Relaxed structures from a DFT study of N2O adsorbed on Rh(111) precovered with 2.5 Me-amd per nm²

They can include metastable forms and reference structures, such as a clean host or a free molecule. Learned potentials proposed many of the starting structures, and made any amorphous part.

A slab (C16H36N10ORh100), relaxed in rev-vdW-DF2 with the first 50 atoms held:
163
Lattice="13.4753 0 0 -6.7377 11.67 0 0 0 25" pbc="T T F"
Rh 0 1.556 6
Rh 2.695 1.556 6
Rh 5.39 1.556 6
Rh 8.085 1.556 6
Rh 10.78 1.556 6
Rh -1.347 3.89 6
Rh 1.348 3.89 6
Rh 4.043 3.89 6
Rh 6.738 3.89 6
Rh 9.433 3.89 6
Rh -2.695 6.224 6
Rh 0 6.224 6
Rh 2.695 6.224 6
Rh 5.39 6.224 6
Rh 8.085 6.224 6
Rh -4.043 8.558 6
Rh -1.347 8.558 6
Rh 1.348 8.558 6
Rh 4.043 8.558 6
Rh 6.738 8.558 6
Rh -5.39 10.892 6
Rh -2.695 10.892 6
Rh 0 10.892 6
Rh 2.695 10.892 6
Rh 5.39 10.892 6
Rh 1.348 0.778 8.2
Rh 4.043 0.778 8.2
Rh 6.738 0.778 8.2
Rh 9.433 0.778 8.2
Rh 12.128 0.778 8.2
Rh 0 3.112 8.2
Rh 2.695 3.112 8.2
Rh 5.39 3.112 8.2
Rh 8.085 3.112 8.2
Rh 10.78 3.112 8.2
Rh -1.347 5.446 8.2
Rh 1.348 5.446 8.2
Rh 4.043 5.446 8.2
Rh 6.738 5.446 8.2
Rh 9.433 5.446 8.2
Rh -2.695 7.78 8.2
Rh 0 7.78 8.2
Rh 2.695 7.78 8.2
Rh 5.39 7.78 8.2
Rh 8.085 7.78 8.2
Rh -4.043 10.114 8.2
Rh -1.347 10.114 8.2
Rh 1.348 10.114 8.2
Rh 4.043 10.114 8.2
Rh 6.738 10.114 8.2
Rh -2.692 4.665 10.343
Rh 5.386 4.663 10.341
Rh 0.002 9.337 10.341
Rh 0.003 0.009 10.362
Rh 2.711 0 10.395
Rh 5.391 0 10.369
Rh 1.355 2.33 10.384
Rh 4.051 2.321 10.392
Rh 6.731 2.322 10.375
Rh 9.445 2.328 10.37
Rh 12.125 2.319 10.408
Rh 0 4.676 10.38
Rh 2.693 4.675 10.37
Rh 8.081 4.681 10.371
Rh -1.336 6.997 10.371
Rh 1.349 7.002 10.374
Rh 4.029 6.995 10.37
Rh 6.735 6.999 10.374
Rh 9.422 6.996 10.376
Rh -2.7 9.346 10.374
Rh 2.699 9.348 10.37
Rh 5.402 9.326 10.368
Rh 8.075 9.337 10.369
Rh 1.363 11.661 10.366
Rh 4.047 11.667 10.374
Rh 8.071 1.574 12.501
Rh -1.357 3.899 12.515
Rh 1.333 3.891 12.51
Rh 4.045 3.894 12.503
Rh 6.729 3.895 12.503
Rh 9.424 3.902 12.5
Rh -2.692 6.221 12.507
Rh 5.372 6.211 12.502
Rh -4.016 8.563 12.503
Rh -1.337 8.562 12.501
Rh 1.346 8.578 12.505
Rh 4.041 8.552 12.497
Rh -5.395 10.868 12.502
Rh 0.019 10.877 12.498
Rh 5.398 10.87 12.498
Rh -0.014 1.541 12.595
Rh 5.389 1.547 12.628
Rh 2.666 1.58 12.645
Rh 10.754 1.561 12.644
Rh 2.689 6.217 12.635
Rh 6.746 8.549 12.637
Rh -2.678 10.891 12.634
Rh 2.694 10.898 12.638
Rh 0.008 6.227 12.653
Rh 8.082 6.237 12.653
O 0.135 1.313 14.641
N 2.366 1.727 14.616
N 5.43 1.323 14.655
N 10.529 1.446 14.672
N 2.541 6.146 14.671
N 0.211 6.254 14.689
N 7.958 6.407 14.693
N 6.828 8.447 14.675
N -2.523 11.001 14.662
N 2.785 11.011 14.673
H 6.268 3.238 14.755
H 11.081 3.456 14.789
H 8.682 4.453 14.827
H 4.622 6.33 14.807
H -1.824 6.703 14.825
H 1.588 9.296 14.787
H -3.852 9.388 14.764
H 5.533 10.088 14.771
N 1.333 1.563 15.23
C 4.853 0.311 15.31
C 10.094 0.362 15.323
C 1.376 6.088 15.326
C 7.458 7.47 15.335
C 6.035 2.398 15.432
C 3.777 5.985 15.429
C 6.244 9.554 15.426
C 2.245 9.894 15.442
C -3.244 10.005 15.447
C 10.984 2.588 15.463
C 8.542 5.328 15.482
C -1.013 6.342 15.479
H 3.968 4.927 15.692
H 6.997 10.297 15.747
H 3.04 9.216 15.81
H 6.989 2.088 15.903
H 11.976 2.404 15.907
H -1.322 5.361 15.886
H 9.534 5.594 15.892
H -2.56 9.319 15.983
H 5.35 2.782 16.21
H -3.932 10.477 16.173
H 10.256 2.854 16.251
H 7.883 5.019 16.315
H -0.914 7.061 16.314
H 5.677 9.201 16.306
H 1.633 10.236 16.296
H 3.777 6.592 16.352
C 4.905 0.281 16.82
C 10.254 0.298 16.827
C 1.39 5.811 16.815
C 7.617 7.571 16.837
H 11.171 0.815 17.136
H 2.145 5.051 17.05
H 4.029 0.808 17.234
H 5.808 0.771 17.201
H 0.423 5.439 17.164
H 8.543 7.085 17.167
H 7.65 8.617 17.161
H -1.846 10.924 17.2
H 3.577 10.932 17.176
H 9.406 0.779 17.344
H 1.637 6.719 17.392
H 6.779 7.082 17.363

A slab (C16H36N10ORh100), relaxed in rev-vdW-DF2 with the first 50 atoms held:
163
Lattice="13.4753 0 0 -6.7377 11.67 0 0 0 25" pbc="T T F"
Rh 0 1.556 6
Rh 2.695 1.556 6
Rh 5.39 1.556 6
Rh 8.085 1.556 6
Rh 10.78 1.556 6
Rh -1.347 3.89 6
Rh 1.348 3.89 6
Rh 4.043 3.89 6
Rh 6.738 3.89 6
Rh 9.433 3.89 6
Rh -2.695 6.224 6
Rh 0 6.224 6
Rh 2.695 6.224 6
Rh 5.39 6.224 6
Rh 8.085 6.224 6
Rh -4.043 8.558 6
Rh -1.347 8.558 6
Rh 1.348 8.558 6
Rh 4.043 8.558 6
Rh 6.738 8.558 6
Rh -5.39 10.892 6
Rh -2.695 10.892 6
Rh 0 10.892 6
Rh 2.695 10.892 6
Rh 5.39 10.892 6
Rh 1.348 0.778 8.2
Rh 4.043 0.778 8.2
Rh 6.738 0.778 8.2
Rh 9.433 0.778 8.2
Rh 12.128 0.778 8.2
Rh 0 3.112 8.2
Rh 2.695 3.112 8.2
Rh 5.39 3.112 8.2
Rh 8.085 3.112 8.2
Rh 10.78 3.112 8.2
Rh -1.347 5.446 8.2
Rh 1.348 5.446 8.2
Rh 4.043 5.446 8.2
Rh 6.738 5.446 8.2
Rh 9.433 5.446 8.2
Rh -2.695 7.78 8.2
Rh 0 7.78 8.2
Rh 2.695 7.78 8.2
Rh 5.39 7.78 8.2
Rh 8.085 7.78 8.2
Rh -4.043 10.114 8.2
Rh -1.347 10.114 8.2
Rh 1.348 10.114 8.2
Rh 4.043 10.114 8.2
Rh 6.738 10.114 8.2
Rh 4.042 2.332 10.338
Rh 9.434 2.331 10.339
Rh -4.045 7.004 10.348
Rh 0.001 0.008 10.357
Rh 1.346 2.348 10.367
Rh 6.736 2.343 10.369
Rh -1.35 2.351 10.373
Rh -2.678 4.666 10.372
Rh -0.001 4.679 10.372
Rh 2.679 4.665 10.372
Rh 5.388 4.667 10.373
Rh 8.072 4.659 10.369
Rh -1.347 7.012 10.359
Rh 1.348 7.02 10.373
Rh 4.055 6.992 10.37
Rh 6.723 6.998 10.379
Rh -5.385 9.336 10.366
Rh -2.701 9.324 10.423
Rh 0.005 9.321 10.394
Rh 2.703 9.331 10.377
Rh 5.415 9.321 10.384
Rh -4.044 11.661 10.389
Rh -1.352 11.655 10.368
Rh 1.356 11.653 10.375
Rh 4.034 11.656 10.379
Rh -0.025 1.548 12.494
Rh 2.702 1.571 12.495
Rh 5.383 1.565 12.505
Rh 8.087 1.565 12.501
Rh 10.775 1.558 12.512
Rh 4.022 3.877 12.499
Rh 9.439 3.878 12.504
Rh -2.693 6.228 12.498
Rh 2.695 6.222 12.496
Rh 8.111 6.185 12.47
Rh -0.005 6.251 12.503
Rh 4.066 8.551 12.502
Rh -0.001 10.932 12.504
Rh 5.379 10.893 12.513
Rh 1.338 3.893 12.636
Rh 6.73 3.891 12.645
Rh 5.39 6.211 12.641
Rh -4.094 8.568 12.596
Rh -1.384 8.564 12.645
Rh 1.365 8.567 12.64
Rh 6.757 8.566 12.625
Rh -5.419 10.935 12.593
Rh -2.686 10.93 12.596
Rh -1.344 3.894 12.654
Rh 2.69 10.894 12.653
N 8.197 8.536 14.421
H 8.159 6.413 14.548
N -1.607 8.814 14.603
N -5.499 10.834 14.619
N 1.187 3.885 14.679
N -1.143 3.966 14.691
N 6.555 4.007 14.686
N 5.402 6.037 14.686
N 1.521 8.662 14.674
N 2.586 10.738 14.688
O -2.497 10.904 14.655
H 10.051 1.026 14.794
H 0.621 1.148 14.819
H 7.365 2.079 14.777
H 3.224 3.418 14.789
H 10.254 3.795 14.832
H 0.362 6.921 14.78
H 4.153 7.711 14.767
C 8.393 7.295 15.182
C -5.268 9.68 15.195
N -2.019 9.77 15.226
C 0.029 4.022 15.334
C 5.979 5.022 15.34
C 2.098 9.671 15.334
C 1.174 0.389 15.4
C 2.431 3.827 15.44
C 4.784 7.115 15.448
C 0.996 7.537 15.44
C 9.893 0.165 15.466
C 7.095 2.896 15.466
C 11.105 4.081 15.472
H -4.034 7.186 15.512
H 2.192 0.776 15.588
H 2.765 4.829 15.769
H -2.55 5.119 15.812
H 1.811 6.889 15.816
H 5.531 7.808 15.883
H 4.143 11.572 15.893
H 8.011 3.179 16.019
H 7.72 7.235 16.054
H 6.355 2.488 16.178
H 9.22 0.496 16.277
H 2.354 3.164 16.32
H 4.132 6.739 16.257
H 0.361 7.862 16.28
H 0.643 0.243 16.356
H 11.105 3.409 16.35
C -4.978 9.585 16.67
C 0.031 4.256 16.83
C 2.193 9.596 16.842
C 5.989 5.004 16.855
H -4.166 8.87 16.851
H -0.752 4.972 17.108
H -4.654 10.551 17.067
H 5.183 4.359 17.244
H 6.937 4.603 17.234
H 0.99 4.657 17.173
H 2.381 8.567 17.171
H 7.612 9.248 17.236
H 2.997 10.228 17.231
H 5.853 6.004 17.278
H 1.246 9.922 17.305
H -0.164 3.321 17.383

A slab (C16H36N10ORh100), relaxed in rev-vdW-DF2 with the first 50 atoms held:
163
Lattice="13.4753 0 0 -6.7377 11.67 0 0 0 25" pbc="T T F"
Rh 0 1.556 6
Rh 2.695 1.556 6
Rh 5.39 1.556 6
Rh 8.085 1.556 6
Rh 10.78 1.556 6
Rh -1.347 3.89 6
Rh 1.348 3.89 6
Rh 4.043 3.89 6
Rh 6.738 3.89 6
Rh 9.433 3.89 6
Rh -2.695 6.224 6
Rh 0 6.224 6
Rh 2.695 6.224 6
Rh 5.39 6.224 6
Rh 8.085 6.224 6
Rh -4.043 8.558 6
Rh -1.347 8.558 6
Rh 1.348 8.558 6
Rh 4.043 8.558 6
Rh 6.738 8.558 6
Rh -5.39 10.892 6
Rh -2.695 10.892 6
Rh 0 10.892 6
Rh 2.695 10.892 6
Rh 5.39 10.892 6
Rh 1.348 0.778 8.2
Rh 4.043 0.778 8.2
Rh 6.738 0.778 8.2
Rh 9.433 0.778 8.2
Rh 12.128 0.778 8.2
Rh 0 3.112 8.2
Rh 2.695 3.112 8.2
Rh 5.39 3.112 8.2
Rh 8.085 3.112 8.2
Rh 10.78 3.112 8.2
Rh -1.347 5.446 8.2
Rh 1.348 5.446 8.2
Rh 4.043 5.446 8.2
Rh 6.738 5.446 8.2
Rh 9.433 5.446 8.2
Rh -2.695 7.78 8.2
Rh 0 7.78 8.2
Rh 2.695 7.78 8.2
Rh 5.39 7.78 8.2
Rh 8.085 7.78 8.2
Rh -4.043 10.114 8.2
Rh -1.347 10.114 8.2
Rh 1.348 10.114 8.2
Rh 4.043 10.114 8.2
Rh 6.738 10.114 8.2
Rh -1.345 2.34 10.349
Rh 6.737 2.334 10.34
Rh -5.383 9.329 10.342
Rh 2.708 0.001 10.371
Rh 5.391 0.003 10.366
Rh 1.348 2.341 10.376
Rh 4.042 2.348 10.369
Rh 9.432 2.341 10.37
Rh 0.015 4.661 10.382
Rh 2.695 4.672 10.372
Rh 5.378 4.666 10.369
Rh 8.088 4.668 10.373
Rh 10.77 4.66 10.375
Rh -4.036 6.994 10.385
Rh -1.351 7.007 10.359
Rh 1.332 6.998 10.359
Rh 4.044 7.014 10.376
Rh 6.752 6.99 10.371
Rh -2.685 9.349 10.4
Rh 2.703 9.32 10.368
Rh 5.392 9.329 10.373
Rh -0.006 9.351 10.4
Rh 1.342 11.659 10.372
Rh 4.055 11.659 10.371
Rh 6.726 11.656 10.376
Rh 0 1.537 12.51
Rh 2.688 1.534 12.502
Rh 10.775 1.547 12.505
Rh 5.396 1.579 12.498
Rh 8.076 1.563 12.504
Rh -1.344 3.843 12.505
Rh 6.721 3.882 12.501
Rh 2.686 6.24 12.505
Rh 5.394 6.225 12.503
Rh 6.755 8.548 12.498
Rh -4.052 8.563 12.509
Rh 1.353 8.552 12.504
Rh -5.389 10.879 12.504
Rh 2.679 10.907 12.5
Rh 4.044 3.888 12.63
Rh 9.42 3.885 12.637
Rh -2.671 6.226 12.562
Rh 0.003 6.217 12.582
Rh 8.103 6.218 12.634
Rh -1.343 8.56 12.606
Rh 4.042 8.56 12.643
Rh -2.688 10.902 12.634
Rh -0.002 10.907 12.63
Rh 1.371 3.867 12.656
Rh 5.382 10.878 12.657
N -1.362 6.079 14.192
H 6.007 3.568 14.748
N 1.6 3.818 14.694
N 3.933 3.866 14.669
N 9.313 4.037 14.675
N 8.239 6.106 14.67
O -1.364 8.266 14.665
N 4.108 8.689 14.683
H 1.9 10.63 14.747
N 5.271 10.711 14.697
N -2.497 11.044 14.661
N -0.163 10.98 14.66
H 12.82 0.962 14.806
H 9.971 2.058 14.812
H -0.446 3.431 14.836
H 2.82 7.038 14.78
H 7.015 7.795 14.827
H -4.576 10.852 14.769
N -1.393 7.003 15.053
C 2.773 3.893 15.333
C 8.893 5.133 15.315
C 4.737 9.668 15.342
C -1.328 11.04 15.312
C 5.18 3.843 15.427
C 7.76 7.252 15.435
C 3.486 7.613 15.449
C 1.062 10.829 15.438
C -3.726 11.046 15.445
C 12.588 0.125 15.484
C 9.894 2.951 15.456
C 0.386 3.714 15.499
H 8.574 7.963 15.675
H 10.911 3.192 15.818
H 2.825 0.357 15.925
H 5.432 4.834 15.854
H 4.236 6.905 15.852
H 8.054 0.079 15.999
H 0.105 4.675 15.963
H 6.798 11.501 15.974
H 1 9.976 16.138
H 5.162 3.092 16.238
H -3.727 10.255 16.216
H 11.89 0.501 16.254
H 9.26 2.682 16.321
H 0.478 2.937 16.28
H 2.864 7.994 16.278
H 7.264 6.944 16.373
C 2.78 4.009 16.843
C 9.169 5.295 16.794
C -1.329 11.082 16.822
C 4.841 9.597 16.852
H 9.421 6.338 17.02
H 10.013 4.675 17.111
H 3.684 4.513 17.199
H 1.912 4.58 17.193
H 4.876 8.558 17.197
H -1.409 10.056 17.221
H 5.743 10.104 17.211
H -0.409 11.527 17.214
H -2.176 11.661 17.206
H 2.739 3.015 17.32
H 3.973 10.08 17.332
H 8.291 5.017 17.403

A slab (C16H36N10ORh100), relaxed in rev-vdW-DF2 with the first 50 atoms held:
163
Lattice="13.4753 0 0 -6.7377 11.67 0 0 0 25" pbc="T T F"
Rh 0 1.556 6
Rh 2.695 1.556 6
Rh 5.39 1.556 6
Rh 8.085 1.556 6
Rh 10.78 1.556 6
Rh -1.347 3.89 6
Rh 1.348 3.89 6
Rh 4.043 3.89 6
Rh 6.738 3.89 6
Rh 9.433 3.89 6
Rh -2.695 6.224 6
Rh 0 6.224 6
Rh 2.695 6.224 6
Rh 5.39 6.224 6
Rh 8.085 6.224 6
Rh -4.043 8.558 6
Rh -1.347 8.558 6
Rh 1.348 8.558 6
Rh 4.043 8.558 6
Rh 6.738 8.558 6
Rh -5.39 10.892 6
Rh -2.695 10.892 6
Rh 0 10.892 6
Rh 2.695 10.892 6
Rh 5.39 10.892 6
Rh 1.348 0.778 8.2
Rh 4.043 0.778 8.2
Rh 6.738 0.778 8.2
Rh 9.433 0.778 8.2
Rh 12.128 0.778 8.2
Rh 0 3.112 8.2
Rh 2.695 3.112 8.2
Rh 5.39 3.112 8.2
Rh 8.085 3.112 8.2
Rh 10.78 3.112 8.2
Rh -1.347 5.446 8.2
Rh 1.348 5.446 8.2
Rh 4.043 5.446 8.2
Rh 6.738 5.446 8.2
Rh 9.433 5.446 8.2
Rh -2.695 7.78 8.2
Rh 0 7.78 8.2
Rh 2.695 7.78 8.2
Rh 5.39 7.78 8.2
Rh 8.085 7.78 8.2
Rh -4.043 10.114 8.2
Rh -1.347 10.114 8.2
Rh 1.348 10.114 8.2
Rh 4.043 10.114 8.2
Rh 6.738 10.114 8.2
Rh 8.089 0.001 10.337
Rh 6.739 2.33 10.342
Rh 2.7 4.669 10.339
Rh 9.432 6.998 10.345
Rh -6.737 11.668 10.34
Rh 10.779 0.013 10.372
Rh 1.355 2.329 10.368
Rh 4.035 2.321 10.398
Rh 9.43 2.341 10.381
Rh 12.118 2.333 10.37
Rh 8.075 4.647 10.411
Rh -0.006 4.687 10.376
Rh 5.411 4.67 10.415
Rh 10.764 4.661 10.369
Rh -1.332 7.006 10.373
Rh 1.346 7.012 10.37
Rh 4.058 6.988 10.365
Rh 6.742 6.994 10.377
Rh -2.693 9.348 10.374
Rh 2.693 9.324 10.376
Rh 5.402 9.324 10.373
Rh 8.072 9.328 10.372
Rh 0.015 9.361 10.415
Rh -4.045 11.666 10.374
Rh -1.358 11.658 10.373
Rh 8.161 1.525 12.529
Rh -0.006 1.551 12.5
Rh 5.313 1.585 12.549
Rh -1.317 3.908 12.5
Rh 1.342 3.897 12.501
Rh 4.009 3.901 12.508
Rh -2.696 6.238 12.511
Rh 2.692 6.218 12.495
Rh 8.106 6.219 12.511
Rh -4.051 8.533 12.505
Rh -1.381 8.569 12.512
Rh 4.031 8.554 12.503
Rh -5.429 10.881 12.503
Rh 2.724 10.868 12.5
Rh 5.393 10.892 12.504
Rh 2.668 1.541 12.644
Rh 10.799 1.573 12.639
Rh 6.724 3.857 12.622
Rh 9.466 3.892 12.629
Rh 5.377 6.228 12.645
Rh 1.338 8.567 12.64
Rh -2.744 10.875 12.633
Rh -0.003 10.905 12.616
Rh 0 6.239 12.654
Rh 6.726 8.547 12.651
N 6.854 0.947 13.877
N 6.084 1.801 14.568
O 6.575 3.067 14.596
N 2.704 1.326 14.678
N 10.75 1.75 14.679
N 9.586 3.773 14.667
N 0.08 6.423 14.692
N 5.354 6.472 14.677
N 1.333 8.39 14.675
N 6.708 8.37 14.683
N -2.8 11.019 14.671
H 1.312 2.876 14.813
H -1.313 4.871 14.821
H 3.742 5.151 14.798
H 8.246 5.376 14.764
H -1.931 9.119 14.819
H -5.811 10.227 14.821
H 2.179 10.301 14.794
H 4.828 11.496 14.801
C 3.426 0.399 15.318
C 10.213 2.793 15.323
C 0.785 7.363 15.332
C 6.104 7.365 15.329
C 8.934 4.83 15.433
C 4.556 5.519 15.447
C 2.052 9.409 15.432
C -2.037 10.035 15.428
C 11.386 0.693 15.46
C 2.044 2.365 15.462
C -0.618 5.413 15.482
C 7.478 9.341 15.452
H 3.066 9.07 15.724
H -1.017 10.395 15.664
H 2.754 3.128 15.831
H 5.15 4.64 15.756
H 9.661 5.567 15.828
H -5.007 8.943 15.751
H 12.369 1.003 15.864
H 0.073 4.667 15.918
H 10.745 0.349 16.291
H 1.49 1.943 16.321
H 8.323 4.424 16.256
H -1.214 5.865 16.296
H 4.085 5.992 16.328
H 1.5 9.73 16.332
H -2.548 9.748 16.365
H 6.936 9.681 16.352
C 3.681 0.539 16.803
C 10.325 2.864 16.831
C 6.29 7.232 16.827
C 0.968 7.266 16.832
H 4.709 0.234 17.036
H 3.562 1.575 17.132
H 7.304 7.538 17.116
H 1.95 7.652 17.13
H 11.255 2.402 17.181
H 10.309 3.902 17.181
H 0.894 6.229 17.176
H 6.143 6.197 17.15
H 9.484 2.335 17.311
H 0.203 7.854 17.368
H 5.581 7.868 17.384
H -3.742 11.578 17.394

A slab (C16H36N10ORh100), relaxed in rev-vdW-DF2 with the first 50 atoms held:
163
Lattice="13.4753 0 0 -6.7377 11.67 0 0 0 25" pbc="T T F"
Rh 0 1.556 6
Rh 2.695 1.556 6
Rh 5.39 1.556 6
Rh 8.085 1.556 6
Rh 10.78 1.556 6
Rh -1.347 3.89 6
Rh 1.348 3.89 6
Rh 4.043 3.89 6
Rh 6.738 3.89 6
Rh 9.433 3.89 6
Rh -2.695 6.224 6
Rh 0 6.224 6
Rh 2.695 6.224 6
Rh 5.39 6.224 6
Rh 8.085 6.224 6
Rh -4.043 8.558 6
Rh -1.347 8.558 6
Rh 1.348 8.558 6
Rh 4.043 8.558 6
Rh 6.738 8.558 6
Rh -5.39 10.892 6
Rh -2.695 10.892 6
Rh 0 10.892 6
Rh 2.695 10.892 6
Rh 5.39 10.892 6
Rh 1.348 0.778 8.2
Rh 4.043 0.778 8.2
Rh 6.738 0.778 8.2
Rh 9.433 0.778 8.2
Rh 12.128 0.778 8.2
Rh 0 3.112 8.2
Rh 2.695 3.112 8.2
Rh 5.39 3.112 8.2
Rh 8.085 3.112 8.2
Rh 10.78 3.112 8.2
Rh -1.347 5.446 8.2
Rh 1.348 5.446 8.2
Rh 4.043 5.446 8.2
Rh 6.738 5.446 8.2
Rh 9.433 5.446 8.2
Rh -2.695 7.78 8.2
Rh 0 7.78 8.2
Rh 2.695 7.78 8.2
Rh 5.39 7.78 8.2
Rh 8.085 7.78 8.2
Rh -4.043 10.114 8.2
Rh -1.347 10.114 8.2
Rh 1.348 10.114 8.2
Rh 4.043 10.114 8.2
Rh 6.738 10.114 8.2
Rh 10.785 0.003 10.345
Rh 2.695 4.669 10.345
Rh 8.087 4.669 10.343
Rh -2.693 9.338 10.345
Rh 2.698 0.001 10.372
Rh -1.344 2.349 10.381
Rh 1.365 2.326 10.376
Rh 4.04 2.325 10.376
Rh 6.749 2.328 10.372
Rh 9.421 2.328 10.375
Rh -0.013 4.658 10.376
Rh 5.389 4.68 10.374
Rh 10.779 4.664 10.373
Rh -4.03 6.994 10.376
Rh -1.362 6.996 10.378
Rh 1.341 7.001 10.353
Rh 4.045 7.002 10.379
Rh 6.73 6.999 10.376
Rh -5.394 9.349 10.38
Rh 2.706 9.33 10.373
Rh 5.377 9.328 10.373
Rh 0.005 9.354 10.38
Rh -6.723 11.662 10.373
Rh -1.334 11.662 10.369
Rh 1.351 11.668 10.376
Rh 10.781 1.544 12.513
Rh -0.023 1.56 12.507
Rh 5.378 1.568 12.502
Rh 1.357 3.9 12.512
Rh 4.031 3.897 12.509
Rh 6.734 3.893 12.507
Rh 9.411 3.883 12.504
Rh 0.026 6.241 12.517
Rh 2.673 6.21 12.519
Rh 8.089 6.219 12.508
Rh 1.348 8.547 12.511
Rh -4.033 8.557 12.509
Rh -1.341 8.557 12.515
Rh 6.763 8.565 12.506
Rh -2.684 10.877 12.5
Rh 2.716 10.887 12.502
Rh 5.382 10.901 12.513
Rh 2.691 1.552 12.644
Rh 8.077 1.552 12.647
Rh -1.344 3.895 12.641
Rh 5.394 6.233 12.646
Rh 4.053 8.55 12.645
Rh -5.388 10.898 12.649
Rh -0.001 10.898 12.649
Rh -2.687 6.216 12.652
N 2.717 1.339 14.679
N 8.003 1.411 14.684
N -1.399 4.046 14.683
N -2.645 6.017 14.689
N 5.348 6.411 14.686
N 4.122 8.395 14.689
N -5.327 11.078 14.687
N 0.014 11.112 14.69
H 0.049 2.539 14.801
H 3.621 3.219 14.83
H 8.895 3.3 14.797
H 6.155 4.486 14.821
H -3.478 7.928 14.829
H -1.368 9.546 14.789
H 6.677 9.602 14.815
H 2.706 9.926 14.817
C 2.159 0.312 15.329
C 7.428 0.396 15.339
C -2.103 4.977 15.334
C 4.822 7.455 15.334
C 3.51 2.303 15.434
C -0.712 3.009 15.448
C 8.694 2.437 15.456
C 6.018 5.374 15.462
C -3.31 7.049 15.475
C 3.466 9.447 15.459
C -0.707 10.109 15.47
C 7.422 10.084 15.469
H 4.531 1.923 15.643
H 9.672 2.082 15.836
H 12.075 2.205 15.777
H 7.025 5.687 15.803
H 9.172 6.723 15.841
H 4.171 10.24 15.778
H 8.084 9.285 15.856
H -0.029 9.377 15.942
N 2.304 5.484 15.964
N 1.39 6.158 16.002
O 0.433 6.866 16.017
H -1.347 10.568 16.246
H 8.088 2.801 16.306
H -0.186 3.417 16.329
H 5.42 5.064 16.338
H -2.698 7.375 16.336
H 2.943 9.048 16.348
H 6.879 10.54 16.317
H 3.026 2.596 16.381
C 2.385 0.17 16.82
C 7.553 0.334 16.847
C -2.305 4.861 16.831
C 5.045 7.574 16.828
H 3.397 0.496 17.091
H 10.164 5.198 17.109
H 6.052 7.228 17.093
H -4.471 10.801 17.143
H 8.549 0.668 17.165
H -2.188 3.828 17.172
H 4.945 8.61 17.166
H 0.664 10.987 17.222
H 6.814 0.99 17.338
H 1.673 0.786 17.396
H -1.583 5.488 17.381
H 4.326 6.958 17.392
